Relaxed structures from a DFT study of these cases:
- an O vacancy with added 2 F near the interface of Al2O3 on 4H-SiC(0001)
- an O vacancy near the interface of Al2O3 on 4H-SiC(0001)

They can include metastable forms and reference structures, such as a clean host or a free molecule. Learned potentials proposed many of the starting structures, and made any amorphous part.

A periodic cell (Al50C75F2H4O80Si75), relaxed in r2SCAN:
286
Lattice="11.0974 0 0 -0.4268 11.0892 0 0.2194 0.2714 24.2736" pbc="T T T"
C 8.166 0.774 0.125
C 10.32 3.05 0.202
C 7.309 3.727 0.204
C 4.274 4.416 0.17
C 6.475 6.636 0.223
C 0.427 8.178 0.215
C 5.576 9.606 0.182
C 0.044 0.061 0.301
C 5.168 1.492 0.31
C 3.419 7.49 0.264
C 8.668 8.888 0.261
C 2.576 10.452 0.281
C 2.205 2.311 0.374
C 1.284 5.205 0.358
C 9.451 5.955 0.416
Si 6.476 0.242 0.802
Si 8.6 2.498 0.78
Si 5.603 3.248 0.83
Si 4.731 6.167 0.757
Si 6.882 8.378 0.787
Si 0.451 1.814 0.876
Si 7.724 5.428 0.893
Si 1.696 6.986 0.856
Si 3.913 9.183 0.893
Si 0.864 9.87 0.883
Si 8.988 10.659 0.856
Si 3.485 1.048 0.975
Si 2.631 4.03 0.993
Si 10.697 4.712 1.029
Si 9.903 7.671 0.988
C 6.467 0.274 2.722
C 8.601 2.501 2.716
C 5.603 3.247 2.74
C 4.733 6.204 2.699
C 6.904 8.418 2.709
C 3.472 1.035 2.82
C 0.491 1.78 2.771
C 2.618 4.003 2.839
C 7.732 5.452 2.78
C 1.75 6.942 2.766
C 9.878 7.681 2.839
C 3.888 9.181 2.769
C 0.914 9.9 2.774
C 9.019 10.644 2.754
C 10.719 4.717 2.865
Si 1.756 0.535 3.41
Si 9.871 1.281 3.384
Si 6.894 2.007 3.355
Si 3.914 2.767 3.423
Si 0.91 3.489 3.449
Si 8.999 4.215 3.417
Si 6.019 4.975 3.375
Si 3.047 5.736 3.407
Si 0.061 6.453 3.449
Si 8.158 7.184 3.402
Si 5.185 7.926 3.351
Si 2.188 8.667 3.404
Si 10.299 9.416 3.41
Si 7.314 10.14 3.373
Si 4.343 10.887 3.406
C 1.767 0.534 5.299
C 9.882 1.282 5.285
C 6.892 2.01 5.267
C 3.911 2.756 5.307
C 0.92 3.49 5.326
C 9.017 4.23 5.302
C 6.029 4.978 5.274
C 3.052 5.72 5.302
C 0.065 6.452 5.326
C 8.163 7.196 5.296
C 5.185 7.929 5.264
C 2.199 8.665 5.3
C 10.308 9.416 5.294
C 7.317 10.142 5.275
C 4.334 10.886 5.296
Si 6.468 0.284 5.906
Si 3.477 1.028 5.917
Si 0.493 1.764 5.931
Si 8.595 2.508 5.906
Si 5.623 3.252 5.903
Si 2.63 3.988 5.93
Si 10.73 4.724 5.935
Si 7.739 5.469 5.91
Si 4.761 6.21 5.912
Si 1.772 6.943 5.936
Si 9.875 7.691 5.921
Si 6.883 8.426 5.919
Si 3.91 9.158 5.918
Si 0.917 9.896 5.922
Si 9.026 10.643 5.903
C 6.467 0.284 7.801
C 3.481 1.026 7.801
C 0.507 1.763 7.819
C 8.602 2.514 7.788
C 5.632 3.26 7.79
C 2.636 3.98 7.817
C 10.739 4.725 7.818
C 7.757 5.477 7.79
C 4.767 6.21 7.799
C 1.775 6.933 7.819
C 9.881 7.695 7.8
C 6.882 8.428 7.818
C 3.908 9.158 7.82
C 0.922 9.888 7.804
C 9.031 10.643 7.783
Si 8.183 0.788 8.396
Si 5.19 1.535 8.401
Si 10.312 2.993 8.428
Si 7.34 3.767 8.429
Si 4.345 4.485 8.423
Si 9.461 5.975 8.438
Si 6.478 6.691 8.446
Si 3.481 7.427 8.443
Si 0.492 8.162 8.448
Si 8.597 8.923 8.435
Si 2.62 10.393 8.44
Si 10.743 11.12 8.426
Si 2.22 2.256 8.461
Si 1.355 5.205 8.451
Si 5.606 9.653 8.477
C 8.184 0.799 10.272
C 5.198 1.557 10.274
C 10.313 2.984 10.31
C 7.359 3.79 10.335
C 4.351 4.481 10.315
C 9.487 5.992 10.311
C 6.49 6.684 10.328
C 3.469 7.406 10.333
C 0.502 8.146 10.347
C 8.593 8.936 10.314
C 2.607 10.393 10.329
C 10.744 11.111 10.309
C 2.247 2.246 10.398
C 1.366 5.178 10.353
C 5.585 9.668 10.454
Si 6.485 0.358 10.845
Si 0.503 1.748 10.915
Si 8.6 2.521 10.887
Si 5.657 3.286 10.878
Si 10.734 4.721 10.939
Si 4.788 6.207 10.934
Si 9.019 10.657 10.895
Si 3.541 0.992 10.976
Si 2.665 3.983 10.962
Si 7.823 5.522 11.029
Si 1.763 6.889 10.966
Si 9.876 7.714 10.967
Si 6.905 8.395 11.005
Si 3.82 9.117 10.969
Si 0.901 9.872 10.956
F 6.579 0.888 12.414
H 0.5 1.696 12.391
H 4.753 6.186 12.423
O 10.676 4.677 12.524
O 9.044 10.772 12.53
O 3.799 0.89 12.614
O 8.497 2.525 12.553
O 5.686 3.333 12.551
O 1.78 6.811 12.636
O 9.778 7.889 12.622
O 6.998 8.128 12.567
O 3.405 9.077 12.582
O 0.795 9.7 12.605
O 2.853 4.05 12.656
O 8.096 5.616 12.667
F 5.552 9.986 13.345
Al 3.987 10.552 13.545
Al 4.235 3.269 13.621
Al 9.381 4.191 13.628
Al 8.186 7.391 13.587
Al 1.924 8.454 13.673
Al 10.128 9.485 13.675
Al 9.545 1.109 13.751
Al 6.96 2.476 13.775
Al 2.483 5.498 13.949
O 10.325 2.675 14.141
O 10.404 11.153 14.438
O 7.928 1.08 14.603
O 7.78 3.832 14.62
O 8.701 8.907 14.615
O 5.237 2.218 14.65
O 2.661 10.096 14.709
O 3.979 4.634 14.76
O 2.769 7.139 14.758
O 0.43 8.853 14.811
O 1.961 1.629 14.955
O 1.269 4.566 14.996
O 9.779 5.328 15.016
Al 0.996 11.026 14.953
Al 0.689 2.812 15.085
O 7.603 6.846 15.245
O 4.938 10.831 15.475
Al 7.968 5.189 15.746
Al 7.078 0.216 15.844
Al 0.124 5.522 16.01
Al 4.75 1.402 16.178
Al 8.101 8.43 16.217
Al 3.715 9.763 16.278
Al 4.452 4.487 16.461
Al 2.786 7.239 16.517
O 10.876 2.443 16.645
O 0.919 6.951 16.641
Al 0.298 8.659 16.639
O 0.465 10.701 16.695
O 6.242 4.489 16.801
O 4.468 8.111 16.855
O 7.331 10.069 16.888
O 6.393 1.504 16.95
O 2.237 8.951 16.971
O 4.037 2.837 17.062
O 3.683 0.241 17.182
O 9.64 8.481 17.191
O 8.937 5.148 17.308
O 3.243 5.614 17.291
Al 11.194 1 17.59
Al 6.818 3.044 17.734
O 0.365 4.726 17.658
O 7.244 7.49 17.708
Al 10.023 3.632 17.795
Al 1.751 10.494 17.994
O 8.491 2.739 18.163
Al 5.591 7.838 18.221
Al 3.265 2.022 18.436
Al 1.908 5.152 18.44
Al 8.623 6.549 18.355
O 1.671 1.167 18.483
O 9.506 11.268 18.542
O 0.518 9.114 18.686
Al 7.116 10.371 18.694
O 5.505 9.556 18.873
Al 9.842 9.096 19.03
O 10.609 2.631 19.244
O 2.423 3.529 19.151
Al 9.091 1.535 19.444
O 6.115 3.508 19.385
O 9.804 7.268 19.445
O 2.62 10.069 19.447
O 4.572 1.215 19.49
O 5.338 6.505 19.524
O 7.332 0.856 19.589
O 8.119 9.295 19.632
O 8.11 5.544 19.743
O 1.685 6.441 19.691
Al 4.264 10.509 19.695
Al 6.45 5.159 19.948
Al 1.746 8.416 19.859
Al 1.06 2.768 20.035
Al 5.888 2.073 20.455
O 3.375 8.16 20.583
Al 9.418 6.281 20.922
O 10.164 9.735 20.929
O 1.504 1.349 21.075
Al 4.403 6.918 21.076
O 9.601 1.198 21.226
O 0.72 4.129 21.151
Al 1.498 5.782 21.417
Al 8.496 9.186 21.423
Al 11.13 0.278 21.503
O 1.336 9.05 21.547
O 4.503 10.342 21.453
O 4.423 2.559 21.626
O 3.42 5.478 21.601
O 11.009 6.816 21.738
O 8.275 7.392 21.723
O 7.189 2.352 21.8
O 6.447 5.161 21.786
O 5.723 7.893 21.86
O 9.258 4.667 21.988
Al 3.003 9.343 22.034
O 7.263 10.368 21.986
Al 2.983 1.442 22.119
Al 8.24 0.955 22.389
Al 7.657 3.962 22.509
Al 5.743 9.608 22.49
Al 3.929 4.064 22.611
Al 6.873 6.79 22.572
Al -0.015 8.481 22.558
Al 10.86 4.146 22.689
O 2.732 10.957 23.033
O 3.51 8.036 23.107
O 9.367 9.126 23.118
O 0.361 0.315 23.154
O 2.595 2.812 23.177
O 1.228 5.226 23.203
H 5.362 1.755 23.489
H 9.725 6.268 23.602

A periodic cell (Al50C75F2H4O80Si75), relaxed in r2SCAN:
286
Lattice="11.0974 0 0 -0.4268 11.0892 0 0.2194 0.2714 24.2736" pbc="T T T"
C 8.17 0.784 0.121
C 10.322 3.066 0.214
C 7.31 3.735 0.203
C 4.276 4.426 0.168
C 6.476 6.644 0.217
C 0.431 8.19 0.214
C 5.576 9.616 0.176
C 0.05 0.077 0.291
C 5.17 1.504 0.309
C 3.421 7.504 0.266
C 8.672 8.9 0.255
C 2.578 10.465 0.276
C 2.207 2.323 0.373
C 1.288 5.221 0.37
C 9.456 5.966 0.42
Si 6.479 0.252 0.799
Si 8.603 2.509 0.781
Si 5.605 3.259 0.831
Si 4.733 6.178 0.755
Si 6.885 8.389 0.78
Si 8.995 10.67 0.849
Si 0.455 1.828 0.879
Si 7.726 5.438 0.889
Si 1.7 7.001 0.862
Si 3.916 9.197 0.893
Si 0.868 9.885 0.879
Si 3.487 1.06 0.974
Si 2.635 4.042 0.996
Si 10.703 4.726 1.042
Si 9.908 7.685 0.988
C 6.474 0.287 2.72
C 8.608 2.513 2.717
C 5.608 3.261 2.741
C 4.74 6.218 2.698
C 6.911 8.43 2.704
C 9.031 10.658 2.749
C 3.479 1.049 2.82
C 0.5 1.794 2.775
C 2.625 4.016 2.843
C 7.738 5.463 2.777
C 1.758 6.958 2.771
C 9.888 7.696 2.839
C 3.894 9.196 2.77
C 0.921 9.916 2.772
C 10.727 4.731 2.875
Si 5.192 7.941 3.35
Si 1.765 0.549 3.414
Si 9.879 1.294 3.385
Si 6.901 2.021 3.352
Si 3.921 2.78 3.427
Si 9.005 4.228 3.419
Si 6.025 4.99 3.375
Si 3.055 5.75 3.409
Si 8.167 7.196 3.396
Si 2.195 8.682 3.407
Si 10.309 9.432 3.412
Si 7.326 10.153 3.367
Si 4.351 10.902 3.406
Si 0.919 3.502 3.455
Si 0.07 6.468 3.454
C 1.78 0.548 5.306
C 9.893 1.295 5.287
C 6.904 2.028 5.261
C 3.922 2.771 5.312
C 0.932 3.502 5.333
C 9.027 4.244 5.304
C 6.038 4.996 5.276
C 3.063 5.736 5.304
C 0.079 6.467 5.331
C 8.177 7.207 5.287
C 5.194 7.947 5.265
C 2.207 8.682 5.303
C 10.323 9.432 5.3
C 7.334 10.157 5.269
C 4.346 10.902 5.296
Si 6.485 0.302 5.895
Si 3.491 1.042 5.925
Si 0.504 1.776 5.939
Si 8.606 2.522 5.906
Si 5.636 3.271 5.903
Si 2.642 4.006 5.934
Si 10.742 4.738 5.938
Si 7.75 5.485 5.91
Si 4.769 6.229 5.918
Si 1.787 6.959 5.943
Si 9.886 7.704 5.92
Si 6.9 8.438 5.905
Si 3.916 9.176 5.921
Si 0.932 9.912 5.935
Si 9.041 10.658 5.909
C 6.491 0.302 7.78
C 3.501 1.046 7.815
C 0.519 1.773 7.829
C 8.616 2.527 7.789
C 5.65 3.28 7.79
C 2.651 4.002 7.822
C 10.753 4.739 7.82
C 7.769 5.494 7.789
C 4.776 6.232 7.811
C 1.795 6.95 7.827
C 9.893 7.707 7.796
C 6.904 8.44 7.793
C 3.916 9.182 7.824
C 0.943 9.902 7.825
C 9.052 10.658 7.794
Si 8.199 0.801 8.4
Si 5.224 1.552 8.392
Si 10.323 3.007 8.431
Si 7.36 3.784 8.429
Si 4.364 4.503 8.433
Si 9.472 5.989 8.438
Si 6.491 6.713 8.442
Si 0.503 8.169 8.449
Si 8.61 8.935 8.431
Si 5.631 9.665 8.433
Si 2.231 2.279 8.457
Si 1.367 5.225 8.457
Si 3.496 7.458 8.468
Si 2.636 10.419 8.475
Si -0.333 11.128 8.454
C 8.199 0.805 10.284
C 5.257 1.573 10.265
C 10.321 2.995 10.308
C 7.388 3.809 10.335
C 4.376 4.497 10.331
C 9.49 5.999 10.311
C 6.501 6.712 10.323
C 0.504 8.137 10.331
C 8.603 8.944 10.311
C 5.628 9.675 10.339
C 2.251 2.286 10.38
C 1.374 5.203 10.361
C 3.491 7.466 10.382
C 2.631 10.447 10.405
C -0.323 11.108 10.353
Si 6.504 0.313 10.825
Si 0.514 1.768 10.921
Si 8.611 2.523 10.898
Si 5.704 3.3 10.889
Si 10.732 4.733 10.94
Si 9.038 10.659 10.907
Si 3.582 1.109 10.953
Si 2.673 4.012 10.955
Si 7.819 5.548 11.022
Si 4.806 6.234 10.952
Si 1.781 6.913 10.98
Si 9.87 7.715 10.97
Si 6.901 8.429 10.981
Si 3.92 9.207 10.975
Si 0.916 9.828 11.009
H 0.463 1.797 12.387
H 4.791 6.195 12.441
F 6.49 0.389 12.461
O 10.636 4.686 12.527
O 9.058 10.748 12.54
O 4.011 1.326 12.596
O 8.485 2.462 12.563
O 5.773 3.306 12.563
O 2.849 4.035 12.638
O 9.675 7.868 12.619
O 6.874 8.291 12.577
O 0.751 9.373 12.606
O 3.82 9.377 12.6
O 7.992 5.703 12.654
O 1.821 6.792 12.65
F 2.108 0.314 13.242
Al 4.231 3.1 13.533
Al 3.525 10.826 13.53
Al 8.058 7.417 13.551
Al 9.449 4.152 13.699
Al 10.086 9.397 13.724
Al 9.561 1.065 13.755
Al 6.984 2.508 13.826
Al 1.716 8.288 13.822
Al 2.518 5.406 13.961
O 10.374 2.628 14.161
O 10.405 11.083 14.463
O 7.926 1.059 14.583
O 7.842 3.832 14.627
O 8.584 8.93 14.605
O 5.285 2.223 14.697
O 3.973 4.51 14.728
O 2.724 7.041 14.801
O 2.553 9.887 14.755
O 0.253 8.566 14.866
Al 1.022 11.139 14.9
O 1.261 4.553 15.018
O 9.799 5.306 15.057
O 4.898 10.745 15.136
Al 0.694 2.825 15.188
O 7.58 6.822 15.234
O 2.014 1.7 15.267
Al 6.599 11.23 15.744
Al 7.97 5.181 15.77
Al 0.133 5.514 16.044
Al 4.724 1.364 16.174
Al 8.07 8.395 16.215
Al 3.749 9.633 16.152
Al 4.462 4.411 16.426
Al 2.806 7.166 16.557
O 0.511 10.621 16.639
O 10.82 2.389 16.675
Al 0.293 8.598 16.695
O 6.255 4.413 16.77
O 0.952 6.882 16.773
O 4.52 8.029 16.781
O 6.369 1.38 16.916
O 7.249 10.02 16.85
O 2.289 8.859 17.009
O 4.073 2.785 17.115
O 3.383 11.164 17.084
O 9.606 8.434 17.199
O 8.928 5.131 17.334
O 3.266 5.542 17.296
Al 0.153 0.924 17.542
Al 6.79 2.95 17.71
O 0.352 4.658 17.66
O 7.237 7.455 17.707
Al 9.991 3.593 17.809
Al 1.839 10.457 17.91
O 8.468 2.677 18.136
Al 5.585 7.794 18.2
O 1.746 1.122 18.386
Al 1.876 5.165 18.427
Al 8.639 6.556 18.361
Al 3.244 2.087 18.509
O 9.564 11.23 18.533
O 0.506 9.087 18.653
Al 7.058 10.337 18.662
O 5.472 9.503 18.866
Al 9.832 9.122 19.026
O 2.377 3.542 19.187
O 10.573 2.635 19.282
Al 9.095 1.484 19.421
O 6.114 3.477 19.368
O 2.603 10.062 19.432
O 4.555 1.202 19.478
O 5.327 6.475 19.509
O 9.797 7.283 19.466
O 7.315 0.824 19.563
O 8.102 9.309 19.614
O 1.67 6.436 19.693
Al 4.247 10.49 19.674
O 8.11 5.546 19.75
Al 1.733 8.42 19.838
Al 6.453 5.133 19.93
Al 1.003 2.819 20.083
Al 5.879 2.054 20.453
O 3.356 8.148 20.58
Al 9.407 6.288 20.93
O 10.155 9.732 20.917
O 1.492 1.363 21.043
Al 4.398 6.907 21.052
O 9.584 1.165 21.213
O 0.689 4.165 21.181
Al 1.495 5.802 21.427
Al 8.485 9.19 21.41
O 4.495 10.333 21.434
Al 11.126 0.272 21.492
O 1.326 9.06 21.536
O 4.41 2.556 21.613
O 3.412 5.478 21.601
O 8.264 7.402 21.728
O 7.18 2.341 21.793
O 6.435 5.149 21.775
O 11.001 6.821 21.753
O 5.708 7.882 21.849
O 9.241 4.681 22.003
Al 2.995 9.342 22.024
O 7.25 10.361 21.984
Al 2.963 1.445 22.113
Al 8.232 0.946 22.385
Al 7.645 3.956 22.506
Al 5.729 9.6 22.482
Al 3.929 4.066 22.608
Al 6.861 6.784 22.563
Al -0.017 8.486 22.556
Al 10.842 4.189 22.717
O 2.735 10.963 23.026
O 0.382 0.356 23.142
O 3.508 8.054 23.112
O 9.372 9.146 23.112
O 2.593 2.819 23.174
O 1.23 5.247 23.217
H 5.361 1.767 23.488
H 9.73 6.285 23.607

A periodic cell (Al50C75F2H4O80Si75), relaxed in r2SCAN:
286
Lattice="11.0974 0 0 -0.4268 11.0892 0 0.2194 0.2714 24.2736" pbc="T T T"
C 8.174 0.793 0.122
C 10.322 3.071 0.217
C 7.315 3.741 0.217
C 4.279 4.431 0.172
C 6.482 6.652 0.226
C 0.434 8.203 0.2
C 5.579 9.627 0.173
C 0.052 0.085 0.293
C 5.171 1.512 0.311
C 3.424 7.505 0.269
C 8.672 8.91 0.255
C 2.583 10.471 0.283
C 2.21 2.329 0.371
C 1.287 5.227 0.366
C 9.457 5.974 0.42
Si 6.481 0.262 0.797
Si 8.605 2.515 0.789
Si 5.606 3.266 0.836
Si 4.737 6.183 0.757
Si 6.886 8.398 0.781
Si 0.456 1.835 0.879
Si 7.729 5.445 0.897
Si 1.698 7.009 0.856
Si 3.918 9.202 0.89
Si 0.869 9.892 0.879
Si 8.996 10.679 0.851
Si 3.488 1.067 0.976
Si 2.635 4.049 0.993
Si 10.701 4.734 1.042
Si 9.911 7.695 0.978
C 6.469 0.296 2.719
C 8.602 2.52 2.723
C 5.603 3.268 2.744
C 4.735 6.223 2.699
C 6.906 8.439 2.704
C 3.473 1.058 2.821
C 0.493 1.803 2.774
C 2.618 4.023 2.84
C 7.734 5.47 2.783
C 1.749 6.964 2.766
C 9.882 7.705 2.833
C 3.889 9.201 2.766
C 0.914 9.924 2.771
C 9.024 10.667 2.75
C 10.719 4.739 2.874
Si 5.186 7.947 3.346
Si 1.757 0.557 3.412
Si 9.872 1.302 3.387
Si 6.894 2.029 3.356
Si 3.914 2.789 3.426
Si 8.999 4.235 3.424
Si 6.019 4.996 3.378
Si 3.047 5.758 3.406
Si 8.162 7.204 3.394
Si 2.186 8.689 3.4
Si 10.3 9.439 3.408
Si 7.317 10.162 3.366
Si 4.344 10.909 3.401
Si 0.912 3.511 3.454
Si 0.06 6.476 3.45
C 1.765 0.559 5.303
C 9.879 1.305 5.289
C 6.89 2.035 5.267
C 3.908 2.781 5.311
C 0.918 3.513 5.332
C 9.014 4.25 5.31
C 6.026 5 5.278
C 3.049 5.744 5.301
C 0.062 6.474 5.327
C 8.165 7.214 5.286
C 5.182 7.952 5.258
C 2.191 8.689 5.294
C 10.305 9.441 5.295
C 7.317 10.166 5.268
C 4.331 10.91 5.29
Si 6.467 0.31 5.895
Si 3.476 1.053 5.918
Si 0.489 1.788 5.937
Si 8.591 2.529 5.915
Si 5.62 3.275 5.909
Si 2.627 4.014 5.934
Si 10.727 4.746 5.941
Si 7.736 5.492 5.911
Si 4.757 6.234 5.912
Si 1.769 6.968 5.935
Si 9.873 7.713 5.918
Si 6.886 8.444 5.899
Si 3.901 9.182 5.906
Si 0.914 9.921 5.923
Si 9.022 10.668 5.905
C 6.461 0.31 7.784
C 3.479 1.057 7.805
C 0.497 1.789 7.827
C 8.592 2.535 7.804
C 5.627 3.281 7.801
C 2.63 4.01 7.822
C 10.731 4.748 7.825
C 7.75 5.501 7.792
C 4.761 6.235 7.801
C 1.769 6.961 7.818
C 9.876 7.719 7.795
C 6.886 8.444 7.786
C 3.895 9.185 7.801
C 0.918 9.915 7.807
C 9.024 10.671 7.79
Si 8.165 0.807 8.406
Si 5.19 1.553 8.408
Si 10.301 3.017 8.443
Si 7.333 3.794 8.439
Si 4.34 4.511 8.432
Si 9.453 6.002 8.438
Si 6.472 6.719 8.44
Si 3.474 7.457 8.44
Si 0.484 8.188 8.446
Si 8.59 8.946 8.425
Si 5.608 9.665 8.414
Si 2.615 10.427 8.442
Si 10.738 11.144 8.435
Si 2.211 2.285 8.459
Si 1.346 5.236 8.455
C 8.146 0.808 10.302
C 5.203 1.563 10.301
C 10.289 3.007 10.334
C 7.347 3.823 10.349
C 4.346 4.504 10.326
C 9.471 6.023 10.31
C 6.479 6.719 10.325
C 3.467 7.454 10.334
C 0.488 8.175 10.341
C 8.582 8.96 10.302
C 5.595 9.663 10.313
C 2.609 10.442 10.342
C 10.739 11.132 10.321
C 2.229 2.286 10.386
C 1.352 5.22 10.357
Si 6.446 0.291 10.818
Si 0.493 1.774 10.917
Si 8.564 2.533 10.904
Si 5.654 3.299 10.894
Si 10.714 4.759 10.94
Si 4.778 6.241 10.941
Si 3.877 9.182 10.911
Si 9.01 10.675 10.901
Si 3.522 1.06 10.991
Si 2.646 4.021 10.957
Si 7.804 5.567 11.028
Si 1.763 6.939 10.965
Si 9.859 7.746 10.969
Si 6.884 8.437 10.969
Si 0.907 9.887 10.964
H 0.509 1.722 12.393
H 4.754 6.22 12.43
F 6.281 0.231 12.495
O 10.639 4.758 12.527
O 3.762 9.282 12.529
O 9.033 10.793 12.532
O 8.402 2.459 12.554
O 5.67 3.264 12.561
O 2.803 4.056 12.639
O 1.817 6.89 12.627
O 9.709 7.946 12.617
O 6.893 8.332 12.565
O 0.838 9.673 12.602
O 3.77 1.109 12.666
O 8.022 5.741 12.661
Al 4.13 3.123 13.592
Al 8.074 7.498 13.567
Al 4.018 10.688 13.56
Al 9.541 1.151 13.717
Al 9.424 4.292 13.697
Al 10.101 9.495 13.707
Al 1.844 8.447 13.769
Al 6.951 2.6 13.854
Al 2.482 5.476 13.965
O 10.312 2.728 14.118
O 10.447 11.196 14.386
O 7.937 1.145 14.584
O 7.823 3.93 14.613
O 8.616 8.998 14.611
O 2.569 10.162 14.563
O 5.28 2.356 14.724
O 3.927 4.565 14.727
O 2.66 7.076 14.806
O 0.327 8.736 14.801
F 4.697 8.704 14.815
O 2.011 1.742 14.893
Al 1.042 11.147 14.904
O 1.231 4.585 14.995
Al 0.679 2.853 15.077
O 9.791 5.407 15.067
O 5.009 11.002 15.108
O 7.585 6.897 15.244
Al 7.102 0.237 15.789
Al 7.947 5.252 15.783
Al 0.141 5.551 16.047
Al 3.848 9.565 16.044
Al 4.787 1.384 16.161
Al 8.08 8.45 16.225
Al 4.446 4.426 16.416
O 10.903 2.413 16.627
Al 2.791 7.182 16.573
Al 0.325 8.652 16.635
O 0.537 10.734 16.622
O 6.248 4.461 16.782
O 0.926 6.931 16.769
O 2.251 8.941 16.777
O 6.423 1.469 16.94
O 7.272 10.073 16.871
O 3.483 11.126 17.02
O 4.062 2.785 17.093
O 4.37 7.947 17.137
O 9.638 8.511 17.165
O 8.915 5.13 17.331
O 3.214 5.503 17.269
Al 0.211 0.997 17.604
Al 6.84 3.023 17.725
O 0.354 4.696 17.672
O 7.252 7.48 17.741
Al 10.037 3.598 17.777
Al 1.931 10.475 17.812
O 8.521 2.703 18.156
Al 5.604 7.78 18.332
O 1.847 1.131 18.37
Al 1.89 5.164 18.44
Al 8.632 6.541 18.376
Al 3.304 2.123 18.535
O 9.613 11.238 18.54
O 0.556 9.096 18.61
Al 7.103 10.352 18.686
O 5.557 9.511 18.95
Al 9.878 9.125 18.984
O 10.673 2.576 19.21
O 2.414 3.557 19.216
O 2.676 10.009 19.328
Al 9.138 1.487 19.419
O 6.147 3.489 19.384
O 9.815 7.285 19.44
O 4.599 1.203 19.478
O 7.364 0.846 19.576
O 5.36 6.462 19.608
O 8.165 9.329 19.614
O 1.693 6.445 19.695
Al 4.284 10.487 19.664
O 8.133 5.538 19.771
Al 1.774 8.442 19.815
Al 6.478 5.131 19.985
Al 1.047 2.824 20.101
Al 5.929 2.05 20.451
O 3.373 8.15 20.609
Al 9.433 6.307 20.926
O 10.193 9.728 20.942
O 1.532 1.359 21.043
Al 4.401 6.915 21.119
O 9.627 1.191 21.211
O 0.682 4.172 21.173
Al 1.501 5.815 21.427
Al 8.509 9.204 21.404
O 4.495 10.352 21.439
Al 11.163 0.276 21.49
O 1.354 9.115 21.511
O 4.439 2.558 21.616
O 3.412 5.475 21.624
O 11.022 6.853 21.741
O 8.281 7.415 21.719
O 7.212 2.355 21.801
O 6.461 5.156 21.816
O 5.725 7.905 21.883
O 9.257 4.697 22.015
Al 3.014 9.343 22.034
O 7.27 10.384 21.972
Al 3.003 1.443 22.117
Al 8.267 0.962 22.383
Al 7.669 3.966 22.528
Al -0.006 8.533 22.522
Al 5.75 9.63 22.478
Al 3.944 4.063 22.614
Al 6.887 6.804 22.575
Al 10.849 4.189 22.721
O 2.749 10.965 23.038
O 0.386 0.365 23.144
O 3.499 8.03 23.11
O 9.37 9.164 23.114
O 2.606 2.819 23.17
O 1.221 5.251 23.214
H 5.367 1.778 23.49
H 9.73 6.289 23.606
